Calculated properties

H$_3$O⁺-assisted hydrolysis of Sn(OH)$_3$–OSn(OH)$_3$ (a cluster mimicking SnO$_2$) at the Sn–O bond in water (6 further explicit waters, etchant at 1 mol/L, hydrolysis) was studied in LC-ωPBE-D3(BJ)/SMD//B3LYP-D4 (remark: this method missed its lab check; the metal has fewer neighbors than in many solids, so may react far more easily than its film; the metal may hold too few waters; ωB97M-V's barriers on metals are below measured ones; forms with a further bridge, which can be much lower, were left out), where its Gibbs energy of activation at 25 °C taken as the largest increase from the reactants or any preceding minimum equals 43.0 kJ/mol and its base-10 logarithm of the per-bond Eyring rate in s⁻¹ at 25 °C and an etchant concentration of 1 mol L⁻¹ equals 5.3. Within transition-state theory on r2SCAN+rVV10, the reaction O-H* + Ru(chd)(CO)3 → O-Ru(CO)3(chd·H)* (Ru(chd)(CO)3 = tricarbonyl(1,3-cyclohexadiene)ruthenium) at a full inhibitor layer of bis(dimethylamino)dimethylsilane (bound by SiMe2(NMe2)2 + H* → SiC4H12N* + C2H7N; 0.7 per nm²) on methylated amorphous SiO2 (a model of SiOCH), with 2.8 Si-CH3 and 1.4 OH per nm² (1.45 nm² cell, gas at 10 Pa) (remark: not checked against measurements; from a constrained structure, not a true saddle; one patch of a glass that a learned potential made; the slab may have a lower form; with estimated vibrations) is found to have a base-10 logarithm of the Arrhenius A factor for reaction from the adsorbed precursor state in s⁻¹ at 250 °C of 11.5 and a log10 of the forward rate constant from the adsorbed state (s⁻¹) at 250 °C of -20.6. Within DFT-PBEsol, wurtzite Al0.75Sc0.25N with Hf on 6.25% of the cation sites and compensating vacancies on 2.08% of the cation sites (stress-free, one quasi-random Al32Sc12Hf3N48 cell) (remark: not checked against measurements) is found to have an a of 3.282 Å and a cell parameter c of 4.902 Å. Within DD-PBE0 on HSE06 geometries, P on O's site in monoclinic HfO2 (P21/c) (charge +2, spin 1/2, on the O site with 3 Hf at a mean 2.08 Å, about C1 symmetry, nucleus: O with 3 Hf at 2.03 to 2.14 Å, 2.66 Å from the atom with the most spin) (remark: this charge is never the stable one) is found to have an isotropic ¹⁷O HFCC of -12.6 MHz, an electron–nuclear dipolar coupling constant T for ¹⁷O (A∥ = A$_{iso}$ + 2T) of -6.01 MHz, a ¹⁷O nuclear quadrupole coupling e²Qq/h of -0.77 MHz and a spin density integrated over the atom's Voronoi cell of 0.038 electrons. Substitutional yttrium (YSi) in diamond cubic silicon (in its lowest form at each charge) was studied in DFT-r2SCAN, where its transition level ε(0/+1) measured from the VBM equals 0.14 eV, its pressure coefficient of ε(+1/0) − E$_V$ equals 0 meV/GPa and its pressure derivative of the (+1/0) level depth below the conduction-band minimum equals -17 meV/GPa. Within DFT-r2SCAN, an O atom (bonded to 1 Ga and 2 Zn; to 1 In, 1 Ga and 2 Zn without the defect; 2.28 Å from the defect) at interstitial H (charge -1; as a hydroxyl; nearest metals Ga at 2.5 Å, Zn at 2.5 Å, Ga at 2.9 Å, Zn at 2.9 Å and Zn at 3.2 Å) in InGaZnO$_4$ (amorphous, low density, 4.75 g/cm³) (remark: such values missed their lab check; a learned potential made the glass; metals trap two of the electrons, and in HSE06 such forms are almost never as stable as charge +1; includes a lasting rearrangement of the glass) is found to have a ¹⁷O quadrupolar coupling constant C_Q of 4.65 MHz and an asymmetry parameter of the nuclear quadrupole interaction of 0.55. Within r2SCAN + SOC, LuRuB$_4$ (Pbam) (r2SCAN structure, axes c < a < b) is found to have a ρλ along the a axis at constant λ of 26.8 ×10⁻¹⁶ Ω m², a resistivity–mean free path product for transport along b, constant-λ approximation of 30.0 ×10⁻¹⁶ Ω m², a c-axis ρ₀λ figure of merit in the constant-mean-free-path approximation of 34.0 ×10⁻¹⁶ Ω m² and a ρλ (constant λ, from direction-averaged σ) of 30.0 ×10⁻¹⁶ Ω m². Within RPBE + transition-state theory with a kT/h prefactor, a regular Si–Si linkage near the (001) Si/SiO$_2$ interface (model #3) (1.6 Å into the Si from interface 1, total charge 0, reaction: Si-Si + H2O → Si-OH + H-Si) (remark: one path at one site in one model; may include a change elsewhere in the stack; not checked against measurements) is found to have a log10(k$_f$/s⁻¹) with zero-point energy correction at 125 °C of -22.4, a log10(k$_f$/s⁻¹) with zero-point energy correction at 400 °C of -7.7, a log10 of the ZPE-corrected reverse rate constant in s⁻¹ at 125 °C of -25.4 and a log10 of the ZPE-corrected reverse rate constant in s⁻¹ at 400 °C of -9.5. Within rev-vdW-DF2, the elementary step CCH$_2$CHCCCH$_2$CHC* + * → CCHCH$_2$CCCHCHC* + H* on Ir(111) is found to have a C-H bond length in the transition state (breaking bond) of 1.44 Å, a rigid-slab imaginary frequency at the first-order saddle point, given as a positive number of 1139 cm-1, a net adsorbate charge at the transition state from Bader analysis of -0.80 e and an E$_{ZPE}$(TS) − E$_{ZPE}$(IS) of -0.16 eV. the surface reaction SiC(CH$_3$)(NCH$_3$)$_2$(ads) → Me-amd(ads) + Si(ads) on Ru(10-11) (Me-amd: N,N'-dimethylacetamidinate) was studied in r2SCAN+rVV10//rev-vdW-DF2 (remark: the same calculation in rev-vdW-DF2 missed its lab check), where its intrinsic activation energy of the surface step, from the adsorbed reactant equals 0.15 eV. Within HSE06 (relaxed in HSE06), N_O in amorphous In-Ga-Zn-O (In:Ga:Zn = 1:3:2) (at an O site originally bonded to Ga at 1.85 Å, Ga at 1.87 Å, Ga at 1.89 Å) (remark: a learned potential made the glass; not checked against measurements, and a related check on crystals missed; one site in one model) is found to have an energy change on filling the oxygen vacancy from ½N$_2$ (charge +2 before and -1 after, Fermi level at the conduction band edge, negative if favourable) of -1.08 eV. In-doped layered hexagonal AlN (33.3% of cation sites, layers held flat) (clamped to the wurtzite phase's (0001) plane at +2% biaxial strain, one quasi-random Al32In16N48 cell) was studied in DFT (LDA) (remark: not checked against measurements), where its relative energy with respect to the wurtzite film equals 379.6 meV per formula unit. Calcium on the molybdenum site (CaMo) in 2H-molybdenum disulphide was studied in DD-RSH-CAM (remark: a further charge may be stable; the carriers may be the host's own), where its q$_{min}$ (lowest stable charge state) equals -2 e. Within r2SCAN + SOC + Boltzmann transport, MgZn2-type LuOs$_2$ (remark: the same calculation in r2SCAN missed its lab check; the mean free path is too short for Boltzmann transport to be reliable) is found to have an a-axis phonon-limited resistivity at 295 K of 160 uOhm cm, an electron-phonon resistivity at 295 K along [001] of 70.5 uOhm cm and a ρ$_{ph}$,avg at 295 K (average over directions) of 112 uOhm cm. Within harmonic transition-state theory on optB88-vdW//rev-vdW-DF2, CHCCHCHC* decomposition to CHCCH* and CHC* over the N-terminated (10-11) facet of epsilon-TaN (remark: the same calculation in rev-vdW-DF2 missed its lab check on barriers; the barrier may be far too high, as the path may not begin at the reactant's lowest pose) is found to have a log10 of the forward rate constant in s⁻¹ at 200 °C of -1.9, a log10 of the forward rate constant in s⁻¹ at 300 °C of 0.7, a log10 of the forward rate constant in s⁻¹ at 400 °C of 2.5 and a log10 of the site-normalized backward rate constant in s⁻¹ at unit coverages, 300 °C of -1.6. a freestanding Hf$_{0.5}$Zr$_{0.5}$O$_2$ membrane with (001) faces and 6 cation layers, derived from the monoclinic P21/c polymorph (Hf and Zr in alternate planes, with 2 H2O taken up on each face per 27 Å² cell) was studied in r2SCAN on r2SCAN+rVV10 geometries (remark: not checked against measurements; sensitive to the arrangement of H), where its abs(E$_{vac}$(top face) − E$_{vac}$(bottom face)) equals 0.25 eV. Al(CH$_3$)$_3$* + RhF$_6$* → Al(CH$_3$)$_3$F* + RhF$_5$* on RhAl(110) (Al/Rh termination) was studied in harmonic transition-state theory on r2SCAN+rVV10//rev-vdW-DF2 (remark: the same calculation in rev-vdW-DF2 missed its lab check on barriers; further bonds break past the saddle), where its log10 of the site-normalized backward rate constant in s⁻¹ at unit coverages, 300 °C equals -20.5. Si-doped stepped Mo(321) (one dopant atom on the Mo site 0.7 Å below the surface) was studied in BEEF-vdW on rescaled rev-vdW-DF2 geometries (remark: the same calculation in rev-vdW-DF2 missed its lab check on pure metals), where its energy to replace one molybdenum atom with silicon using the elemental solids as reservoirs equals -1.45 eV and its impurity segregation energy, E(this site) − E(same site type 4.0 Å deep) equals -1.08 eV. the gas-phase silylation Ni(CH2CHCH2)Cp + Si2H6 → Ni(SiH3)Cp + SiH3CH2CHCH2 was studied in ωB97X-D3(BJ), where its ΔS‡(298 K, 1 bar) relative to separated reactants on the singlet surface equals -170.1 J/(mol K) and its zero-point energy correction to the activation enthalpy from separated reactants (singlet pathway) equals 7.3 kJ/mol. The reaction 1/2 F2(g) → F(surface) on originally adsorbate-free diamond(100) with rows of non-buckled dimers in 2×1 order, with 15.8 F nm⁻² added by adsorption (1.01 nm² cell) was studied in rev-vdW-DF2//r2SCAN+rVV10 (remark: r2SCAN+rVV10 missed its lab check on metals; r2SCAN+rVV10's magnetism here may be an artefact), where its average ΔE of reaction over the coverage range from zero to the present coverage equals -3.58 eV and its mean differential reaction energy over the coverage step from 11.9 per nm² to this coverage equals -3.38 eV. the gas-phase reaction Hf(NMe2)3(OPh) → Hf(NMe2)3 + OPh was studied in PBE0-D3(BJ) (remark: not checked against measurements), where its bond dissociation energy at 298 K (as an enthalpy) equals 430.7 kJ/mol and its molar reaction entropy Δ_rS_m at 298 K and 1 bar equals 170 J/(mol K). a free-standing (001) film of 6 cation layers cut from polar orthorhombic (Pca21) HfO2 (polar axis c, 1×2 cell, with 2 × (OH⁻ added on the positive face and H⁺ added on the negative face), doped with 1 Y for Hf and 1 interstitial H per 52 Å² cell, dopants in the middle layers) was studied in LDA on r2SCAN+rVV10 geometries (remark: not checked against measurements; includes a lasting rearrangement of the host), where its solution energy (taking up bixbyite Y2O3 and H2O and giving off monoclinic HfO2) equals -0.328 eV per Y. One H2O molecule in organosilicate glass (SiCOH) with CH3/Si = 1/3 (Si$_{30}$C$_{10}$O$_{55}$H$_{30}$ model) (at one cell's lowest site, centred 2.68 Å from the nearest atom of the undisturbed glass, closest contact H to O 2.14 Å, at rest) was studied in r2SCAN+rVV10 (remark: the glass is a bond-switching model), where its 7th highest harmonic frequency from the guest-only partial Hessian equals 110 cm-1, its 8th highest harmonic frequency from the guest-only partial Hessian equals 90 cm-1 and its 9th highest harmonic frequency from the guest-only partial Hessian equals 60 cm-1. an O vacancy with added 2 F near the interface of amorphous SiO2 on amorphous InGaZnO4 (3.3 Å into the amorphous InGaZnO4 from interface 1) was studied in HISS (remark: one site in one model; includes a wider rearrangement of the stack; a lower structure may be missing; not checked against measurements), where its energy required to remove 2 F as free atoms, with E$_F$ at the VBM of amorphous InGaZnO$_4$ equals 2.46 eV and its −ΔE for the capture of 2 free F atoms, E$_F$ at midgap of a-InGaZnO$_4$ equals 6.01 eV.